Calculations on the (110) surface of Pt5Ni4 [I4/mmm] (11.3 Å film) with PBEsol yield a surface energy σ of 2.22 J m⁻².